DFT results

PET-OMat-S (machine-learned potential) predicts that TiTaCo<sub>2</sub>Si<sub>2</sub> in P2<sub>1</sub>/m has a formation energy from the elements of -0.76 eV/atom.
PBE gives a sheet of TaWSe4 (on the lattice of TaWS4) a WF of 5.30 eV.
HSE06@PBE predicts that Na<sub>2</sub>GeO<sub>3</sub> (sodium germanate) in Cmc2<sub>1</sub> has a computed minimum direct energy gap of 5.076 eV.
GLLB-SC gives Ge<sub>3</sub>Sc<sub>2</sub>Se<sub>3</sub>Te<sub>3</sub> in C2/m (ε_[001] = +0.8%, uniaxial) a computed minimum direct energy gap of 1.050 eV.
LDA gives CdI2-type hafnium disulphide (-1.5% equibiaxial strain in (0001)) a directionally averaged hole effective mass (harmonic mean) of 0.567 m₀, an energy relative to the unstrained structure of 5.739 meV atom⁻¹ and a ⟨σ<sub>∥</sub>⟩ (tension positive) of -2.808 GPa.
PBE gives ordered Hf<sub>0.25</sub>Ti<sub>0.75</sub>O<sub>2</sub> in C2/m an atomic volume of 11.2 Å3/atom.
PBE gives LiTl<sub>2</sub>Bi<sub>3</sub>Se<sub>6</sub> in C2/m (-0.75% equibiaxial strain in (010)) an atomic volume of 28.6 Å3/atom.
PBEsol gives L21 MnCo<sub>2</sub>Ge an atomic volume of 11.4 Å3/atom.
PBEsol gives ordered Cs<sub>0.5</sub>Rb<sub>0.5</sub>Cl in P-3m1 (+3% biaxial strain in (0001), no Poisson relaxation) a ⟨d<sub>NN</sub>⟩ of 3.397 Å, a distance from rubidium to the closest atom in its first coordination shell of 3.367 Å and a longest Rb–neighbour distance in the first coordination sphere of 3.367 Å.
r²SCAN gives delafossite CuRhO2 in R-3m (+0.75% shear strain between [0001] and [1-100]) (remark: doubtful) a conduction-band effective mass of 0.56 m₀.
MEAM (force field) predicts that FeCoNi in P3m1 (remark: without LO-TO splitting) has a highest optical phonon frequency at Γ of 279 1/cm.
PBE predicts that Sr2RuSnO6 in Fm-3m, no. 225 has an electronic density of states near the Fermi level (within about 0.2 eV) of 0.438 states/eV per atom, a spin polarization ratio near the Fermi energy of -92.67 % and a largest on-site spin moment of 1.394 μB.